First-principles data

MoSi2Ti (P21/m, #11); DFT (PBE); electronic density of states near the Fermi level (within about 0.2 eV) 0.550 states/eV per atom